## δ-molybdenum mononitride (P63mc)
DFT-PBE results
average DOS within approximately ±0.4 eV of the Fermi level: 0.406 states/eV per atom